When TiAl2 in Cmmm (+1.2% uniaxial strain along [100]) is calculated with PBE, the maximum distance from Ti to its first-shell neighbors is 3.030 Å and the mean transverse strain ε_trans is -0.285 %.

We ran PBE+D3(BJ) on ordered GaSe₀.₅S₀.₅ in P6₃mc (ε_[11̄00] = +1%, uniaxial) and found that its lattice parameter along the a axis is 3.705 Å, its c is 15.65 Å, its mass per unit volume is 4.500 g/cm^3, its mean nearest-neighbour (NN) spacing is 2.410 Å, its d_min(Ga–first shell) is 2.372 Å and its maximum distance from Ga to its first-shell neighbors is 2.456 Å.

When ScGa₂AlO₆ in R3 (ε_[0001] = -2.4%, uniaxial) is calculated with PBEsol (remark: doubtful), the directional harmonic mean hole mass ⟨1/m_h*⟩⁻¹ is 1.125 mₑ.

When C54 titanium disilicide in Fddd ((001) plane strained biaxially by +2%) is calculated with PET-OMat-S (machine-learned potential), the elastic strain energy is 9.370 meV atom⁻¹ and the average in-plane normal stress (+ tensile, − compressive) is 5.152 GPa.

We ran rSCAN on CdCoF4 in Cmmm (spins alternating (110) planes) (remark: doubtful: it includes the strain energy of another functional's geometry) and found that its relative energy (reference: run with ferromagnetic initial moments) is -2.83 meV per Co atom.

We ran PET-OMat-S (machine-learned potential) on Ta5C2N3 in R-3m and found that its second-order elastic constant C44 is 144.0 GPa.

When MoRuSi in P6̄2m is calculated with revPBE, the calculated VBM–CBM gap is 0.00 eV.

We ran PET-MAD-S 1.6 (machine-learned potential) on Zn2InN in Cmcm (remark: without LO-TO splitting) and found that its highest optical phonon frequency at Γ is 666 1/cm.

When CuSbTe₂ (copper antimony ditelluride) in R3̄m is calculated with r2SCAN, the calculated VBM–CBM gap is 0.00 eV.

We ran PBE+U on Cr₂MnSbO₆ in R3 and found that its calculated E_CBM − E_VBM over the mesh k-points only (may exceed the true E_g, taken as 0 if below 0.1 eV) is 0.00 eV.

When an ultrathin sheet of MoReTe₄ is calculated with rSCAN, the WF is 4.53 eV.

When Fe₇Co in P2/m (ε_[010] = -1%, uniaxial) is calculated with MACE-MPA-0 (machine-learned potential), the elastic strain energy is 0.990 meV atom⁻¹ and the uniaxial stress (tension positive) is -2.659 GPa.